Simulation summary

According to r2SCAN, an O atom (neighbours Ga at 1.87 Å (which has 4 O), Ga at 1.88 Å (4 O), Zn at 2.01 Å (3 O); 2.83 Å from the defect) at an O vacancy (charge +1; the missing O was bonded to 1 In and 3 Zn; nearest metals In at 1.6 Å, Zn at 1.9 Å, Zn at 2.3 Å, Zn at 2.4 Å and Ga at 3.6 Å) in amorphous InGaZnO4 (cooled at 270 K/ps) (remark: a learned potential made the glass; this form is never the stable one in HSE06) has a l = 0 component of the spin population in the atom's PAW augmentation sphere of 0.005 electrons and an atomic p spin population (PAW sphere) of 0.064 electrons.
According to HSE06 on r²SCAN geometries, an O atom (neighbours Ga at 1.89 Å (which has 5 O), In at 2.09 Å (5 O), In at 2.16 Å (4 O); 2.68 Å from the defect) at an O vacancy (charge +1; the missing O was bonded to 1 In and 2 Ga; nearest metals In at 2.1 Å, Ga at 2.1 Å, Ga at 2.8 Å, Ga at 3.2 Å and Ga at 3.3 Å) in amorphous 1:3:2 indium-gallium-zinc oxide (remark: a learned potential made the glass; it may ionize in a larger cell; this form is never the stable one in HSE06) has a l = 0 component of the spin population in the atom's PAW augmentation sphere of 0.013 electrons and an atomic p spin population (PAW sphere) of 0.041 electrons.
At the r2SCAN level, an O atom (neighbours Ga at 1.85 Å (which has 4 O), Ga at 1.96 Å (4 O), Ga at 2.07 Å (5 O); 2.6 Å from the defect) at an O vacancy (charge +1; the missing O was bonded to 3 Ga; nearest metals Ga at 1.7 Å, Ga at 2.3 Å, Ga at 3.1 Å, Ga at 3.3 Å and Ga at 3.6 Å) in non-crystalline Ga<sub>2</sub>O<sub>3</sub> (remark: a learned potential made the glass; this form is never the stable one in HSE06) shows a l = 0 component of the spin population in the atom's PAW augmentation sphere of 0.006 electrons and an atomic p spin population (PAW sphere) of 0.044 electrons.
According to r2SCAN, an In atom (neighbours O at 2.09, 2.10, 2.17, 2.22, 2.23 and 2.62 Å; nearest metal Zn at 2.97 Å; 5.44 Å from the defect) at an O vacancy (charge +1; the missing O was bonded to 2 In and 2 Zn; nearest metals In at 1.8 Å, Zn at 2.3 Å, Zn at 2.6 Å, In at 2.6 Å and Zn at 3.3 Å) in amorphous In-Zn oxide (In:Zn = 2:1) (remark: a learned potential made the glass; it may ionize in a larger cell; this form is never the stable one in HSE06) has a l = 0 component of the spin population in the atom's PAW augmentation sphere of 0.002 electrons, an atomic p spin population (PAW sphere) of 0.000 electrons and a d spin density integrated over the atom's PAW sphere of 0.000 electrons.
At the r2SCAN level, an In atom (neighbours O at 2.09, 2.10, 2.13, 2.15, 2.42 and 2.51 Å; nearest metal Ga at 3.09 Å; 2.32 Å from the defect) at an O vacancy (charge +1; the missing O was bonded to 2 In and 2 Ga; nearest metals In at 2.1 Å, Ga at 2.3 Å, In at 2.3 Å, Ga at 2.4 Å and In at 3.0 Å) in amorphous 3:2:1 indium-gallium-zinc oxide (remark: a learned potential made the glass; it may ionize in a larger cell; this form is never the stable one in HSE06) shows a l = 0 component of the spin population in the atom's PAW augmentation sphere of 0.005 electrons, an atomic p spin population (PAW sphere) of 0.000 electrons and a d spin density integrated over the atom's PAW sphere of 0.000 electrons.
According to HSE06 on r²SCAN geometries, an O atom (neighbours Zn at 1.99 Å (which has 3 O), Zn at 2.12 Å (5 O), Zn at 2.15 Å (4 O), Zn at 2.21 Å (4 O), In at 2.25 Å (6 O); 2.54 Å from the defect) at an O vacancy (charge +1; the missing O was bonded to 4 Zn; nearest metals Zn at 1.8 Å, Zn at 1.9 Å, Zn at 2.0 Å, Zn at 2.5 Å and Zn at 3.2 Å) in amorphous In-Zn oxide (In:Zn = 1:5) (remark: a learned potential made the glass; this form is never the stable one in HSE06) has a l = 0 component of the spin population in the atom's PAW augmentation sphere of 0.003 electrons and an atomic p spin population (PAW sphere) of 0.034 electrons.
At the r2SCAN level, a Zn atom (neighbours O at 1.89, 1.95 and 1.96 Å; nearest metal Ga at 2.77 Å; 1.9 Å from the defect) at an O vacancy (charge +1; the missing O was bonded to 1 In, 1 Ga and 2 Zn; nearest metals Ga at 1.9 Å, Zn at 1.9 Å, In at 2.1 Å, Zn at 2.4 Å and In at 3.3 Å) in amorphous 1:1:2 indium-gallium-zinc oxide (remark: a learned potential made the glass; it may ionize in a larger cell; this form is never the stable one in HSE06) shows a l = 0 component of the spin population in the atom's PAW augmentation sphere of 0.009 electrons, an atomic p spin population (PAW sphere) of 0.021 electrons and a d spin density integrated over the atom's PAW sphere of 0.018 electrons.
According to r2SCAN, an In atom (neighbours O at 2.05, 2.12, 2.15, 2.25 and 2.27 Å; nearest metal Zn at 3.01 Å; 2.6 Å from the defect) at an O vacancy (charge +1; the missing O was bonded to 3 In and 1 Zn; nearest metals In at 2.3 Å, Zn at 2.5 Å, In at 2.5 Å, In at 2.6 Å and In at 3.0 Å) in amorphous 1:3:6 indium-gallium-zinc oxide (remark: a learned potential made the glass; it may ionize in a larger cell; this form is never the stable one in HSE06) has a l = 0 component of the spin population in the atom's PAW augmentation sphere of 0.012 electrons, an atomic p spin population (PAW sphere) of 0.004 electrons and a d spin density integrated over the atom's PAW sphere of 0.001 electrons.
At the r2SCAN level, an O atom (neighbours Ga at 1.84 Å (which has 3 O), Zn at 1.87 Å (4 O), Ga at 1.94 Å (5 O); 2.63 Å from the defect) at an O vacancy (charge +1; the missing O was bonded to 2 Ga and 1 Zn; nearest metals Ga at 1.6 Å, Zn at 2.0 Å, Ga at 2.5 Å, Ga at 2.8 Å and Ga at 3.2 Å) in amorphous GaZnO_x (Ga/Zn = 5/1) (remark: a learned potential made the glass; this form is never the stable one in HSE06) shows a l = 0 component of the spin population in the atom's PAW augmentation sphere of 0.008 electrons and an atomic p spin population (PAW sphere) of 0.045 electrons.
At the r2SCAN level, an O atom (neighbours Ga at 1.89 Å (which has 5 O), Ga at 1.93 Å (5 O), In at 2.33 Å (4 O), In at 2.35 Å (6 O); 3.44 Å from the defect) at an O vacancy (charge +1; the missing O was bonded to 4 In; nearest metals In at 2.2 Å, In at 2.2 Å, In at 2.3 Å, In at 2.3 Å and Ga at 3.8 Å) in amorphous 3:1:1 indium-gallium-zinc oxide (remark: a learned potential made the glass; it may ionize in a larger cell; this form is never the stable one in HSE06) shows a l = 0 component of the spin population in the atom's PAW augmentation sphere of 0.004 electrons and an atomic p spin population (PAW sphere) of 0.033 electrons.
According to r2SCAN, an O atom (neighbours In at 2.13 Å (which has 5 O), In at 2.16 Å (6 O), In at 2.20 Å (4 O), In at 2.32 Å (5 O); 3.13 Å from the defect) at an O vacancy (charge +1; the missing O was bonded to 3 In and 1 Zn; nearest metals Zn at 1.9 Å, In at 2.1 Å, In at 2.6 Å, In at 2.6 Å and In at 3.2 Å) in amorphous In-Ga-Zn oxide (In:Ga:Zn = 2:1:3) (remark: a learned potential made the glass; it may ionize in a larger cell; this form is never the stable one in HSE06) has a l = 0 component of the spin population in the atom's PAW augmentation sphere of 0.007 electrons and an atomic p spin population (PAW sphere) of 0.049 electrons.
At the HSE06 on r²SCAN geometries level, an O atom (neighbours Ga at 1.89 Å (which has 4 O), Zn at 1.96 Å (3 O), Zn at 1.99 Å (4 O), Zn at 2.31 Å (4 O); 3.2 Å from the defect) at an O vacancy (charge +1; the missing O was bonded to 2 Ga and 1 Zn; nearest metals Zn at 1.9 Å, Ga at 2.1 Å, Ga at 2.3 Å, Ga at 3.2 Å and Zn at 3.2 Å) in amorphous GaZnO_x (Ga/Zn = 1/1) (remark: a learned potential made the glass; it may ionize in a larger cell; this form is never the stable one in HSE06) shows a l = 0 component of the spin population in the atom's PAW augmentation sphere of 0.008 electrons and an atomic p spin population (PAW sphere) of 0.026 electrons.
According to HSE06 on r²SCAN geometries, an In atom (neighbours O at 2.09, 2.10, 2.16, 2.17 and 2.18 Å; nearest metal Zn at 2.94 Å; 3.63 Å from the defect) at interstitial H (charge 0; as H on metal; nearest metals Zn at 1.7 Å, In at 2.5 Å, In at 2.7 Å, Zn at 2.9 Å and In at 3.1 Å) in amorphous 4:1:1 indium-gallium-zinc oxide (remark: a learned potential made the glass; the structure isn't a minimum in HSE06; this form is never the stable one in HSE06) has a l = 0 component of the spin population in the atom's PAW augmentation sphere of -0.001 electrons, an atomic p spin population (PAW sphere) of -0.001 electrons and a d spin density integrated over the atom's PAW sphere of 0.000 electrons.
At the LAK on r²SCAN geometries level, a Ga atom (neighbours O at 1.79, 1.85 and 1.86 Å; nearest metal In at 2.93 Å; 1.66 Å from the defect) with the most spin in its sphere at an O vacancy (charge +1; the missing O was bonded to 2 In and 1 Ga; nearest metals Ga at 1.7 Å, In at 1.9 Å, In at 2.7 Å, Ga at 3.1 Å and Ga at 3.3 Å) in amorphous InGaO_x (In/Ga = 1/1) (remark: a learned potential made the glass; this form is never the stable one in HSE06) shows a l = 0 component of the spin population in the atom's PAW augmentation sphere of 0.064 electrons, an atomic p spin population (PAW sphere) of 0.089 electrons and a d spin density integrated over the atom's PAW sphere of 0.011 electrons.
At the HSE06 on r²SCAN geometries level, a Zn atom (neighbours O at 1.92, 1.93 and 1.98 Å; nearest metal Zn at 2.72 Å; 2.02 Å from the defect) at an O vacancy (charge +1; the missing O was bonded to 4 Zn; nearest metals Zn at 1.9 Å, Zn at 1.9 Å, Zn at 2.0 Å, Zn at 2.4 Å and Zn at 3.4 Å) in amorphous InZnO_x (In/Zn = 1/2) (remark: a learned potential made the glass; it may ionize in a larger cell; this form is never the stable one in HSE06) shows a l = 0 component of the spin population in the atom's PAW augmentation sphere of 0.031 electrons, an atomic p spin population (PAW sphere) of 0.034 electrons and a d spin density integrated over the atom's PAW sphere of 0.007 electrons.
At the HSE06 on r²SCAN geometries level, an O atom (neighbours Ga at 1.88 Å (which has 4 O), Ga at 1.98 Å (5 O), Ga at 2.10 Å (5 O), Ga at 2.23 Å (6 O); H at 2.25 Å; 2.25 Å from the defect) at interstitial H (charge 0; as H on metal; nearest metals Ga at 2.1 Å, Ga at 2.2 Å, Ga at 2.9 Å, Ga at 2.9 Å and In at 3.1 Å) in amorphous InGaO_x (In/Ga = 1/5) (remark: a learned potential made the glass; the structure isn't a minimum in HSE06; this form is never the stable one in HSE06) shows a l = 0 component of the spin population in the atom's PAW augmentation sphere of 0.004 electrons and an atomic p spin population (PAW sphere) of 0.067 electrons.
At the r2SCAN level, a Zn atom (neighbours O at 1.93, 1.95 and 2.04 Å; H at 1.92 Å; nearest metal Zn at 2.95 Å; 1.92 Å from the defect) at an O vacancy holding one H (charge 0; as H on metal; the missing O was bonded to 2 Ga and 1 Zn; nearest metals Zn at 1.9 Å, Ga at 2.0 Å, Ga at 2.5 Å, Ga at 2.7 Å and Ga at 3.2 Å) in amorphous GaZnO_x (Ga/Zn = 2/1) (remark: a learned potential made the glass; this form is never the stable one in HSE06) shows a l = 0 component of the spin population in the atom's PAW augmentation sphere of 0.004 electrons, an atomic p spin population (PAW sphere) of 0.005 electrons and a d spin density integrated over the atom's PAW sphere of 0.005 electrons.
According to HSE06 on r²SCAN geometries, an In atom (neighbours O at 2.14, 2.15, 2.15, 2.15, 2.18 and 2.46 Å; nearest metal In at 3.23 Å; 3.75 Å from the defect) at interstitial H (charge 0; as H on metal; nearest metals Zn at 1.7 Å, In at 2.7 Å, In at 2.9 Å, Zn at 2.9 Å and In at 3.5 Å) in amorphous 5:1:3 indium-gallium-zinc oxide (remark: a learned potential made the glass; the structure isn't a minimum in HSE06; this form is never the stable one in HSE06) has a l = 0 component of the spin population in the atom's PAW augmentation sphere of -0.001 electrons, an atomic p spin population (PAW sphere) of -0.001 electrons and a d spin density integrated over the atom's PAW sphere of 0.001 electrons.
At the HSE06 on r²SCAN geometries level, a Ga atom (neighbours O at 1.80, 1.87 and 2.09 Å; nearest metal Zn at 3.10 Å; 1.73 Å from the defect) with the most spin in its sphere at an O vacancy (charge +1; the missing O was bonded to 1 In and 2 Ga; nearest metals Ga at 1.7 Å, In at 2.1 Å, Ga at 2.3 Å, Ga at 3.2 Å and Ga at 3.7 Å) in amorphous 2:3:1 indium-gallium-zinc oxide (remark: a learned potential made the glass; this form is never the stable one in HSE06) shows a l = 0 component of the spin population in the atom's PAW augmentation sphere of 0.136 electrons, an atomic p spin population (PAW sphere) of 0.112 electrons and a d spin density integrated over the atom's PAW sphere of 0.004 electrons.
According to HSE06 on r²SCAN geometries, an O atom (neighbours Zn at 1.91 Å (which has 4 O), Zn at 1.96 Å (4 O), In at 2.05 Å (3 O); 3.22 Å from the defect) at an O vacancy (charge +1; the missing O was bonded to 1 In and 2 Zn; nearest metals Zn at 1.8 Å, In at 1.9 Å, Zn at 1.9 Å, Zn at 2.9 Å and In at 3.0 Å) in amorphous 1:1:4 indium-gallium-zinc oxide (remark: a learned potential made the glass; this form is never the stable one in HSE06) has a l = 0 component of the spin population in the atom's PAW augmentation sphere of 0.003 electrons and an atomic p spin population (PAW sphere) of 0.085 electrons.
At the LAK on r²SCAN geometries level, an H atom (neighbours In at 1.84 Å (which has 4 O), In at 2.25 Å (3 O); nearest O at 2.70 and 2.95 Å) at an O vacancy holding one H (charge 0; as H on metal; the missing O was bonded to 3 In; nearest metals In at 2.0 Å, In at 2.2 Å, In at 2.4 Å, Zn at 3.4 Å and Zn at 3.5 Å) in amorphous In-Ga-Zn oxide (In:Ga:Zn = 3:1:2) (remark: a learned potential made the glass; it may ionize in a larger cell; this form is never the stable one in HSE06) shows a l = 0 component of the spin population in the atom's PAW augmentation sphere of 0.013 electrons.
According to HSE06 on r²SCAN geometries, a Ga atom (neighbours O at 1.80, 1.85 and 1.89 Å; nearest metal Ga at 2.83 Å; 1.79 Å from the defect) with the most spin in its sphere at an O vacancy (charge +1; the missing O was bonded to 3 Ga; nearest metals Ga at 1.8 Å, Ga at 1.8 Å, Ga at 2.4 Å, Ga at 3.3 Å and Zn at 3.4 Å) in amorphous 1:2:1 indium-gallium-zinc oxide (remark: a learned potential made the glass; this form is never the stable one in HSE06) has a l = 0 component of the spin population in the atom's PAW augmentation sphere of 0.065 electrons, an atomic p spin population (PAW sphere) of 0.090 electrons and a d spin density integrated over the atom's PAW sphere of 0.013 electrons.
At the LAK on r²SCAN geometries level, an In atom (neighbours O at 2.06, 2.07, 2.08, 2.13 and 2.50 Å; nearest metal Ga at 3.11 Å; 2.34 Å from the defect) at an O vacancy (charge +1; the missing O was bonded to 3 In and 1 Zn; nearest metals In at 2.0 Å, Zn at 2.1 Å, In at 2.3 Å, In at 2.3 Å and In at 3.7 Å) in amorphous In-Ga-Zn oxide (In:Ga:Zn = 2:1:1) (remark: a learned potential made the glass; it may ionize in a larger cell; this form is never the stable one in HSE06) shows a l = 0 component of the spin population in the atom's PAW augmentation sphere of 0.009 electrons, an atomic p spin population (PAW sphere) of 0.005 electrons and a d spin density integrated over the atom's PAW sphere of 0.004 electrons.
At the r2SCAN level, a Zn atom (neighbours O at 1.92, 1.97, 1.97 and 2.09 Å; nearest metal Zn at 2.89 Å; 2.38 Å from the defect) at interstitial H (charge 0; as H on metal; nearest metals Zn at 1.8 Å, Zn at 1.8 Å, Zn at 2.4 Å, Zn at 3.0 Å and Zn at 3.1 Å) in amorphous InZnO_x (In/Zn = 1/3) (remark: a learned potential made the glass; the structure isn't a minimum in HSE06; this form is never the stable one in HSE06) shows a l = 0 component of the spin population in the atom's PAW augmentation sphere of -0.003 electrons, an atomic p spin population (PAW sphere) of -0.003 electrons and a d spin density integrated over the atom's PAW sphere of 0.003 electrons.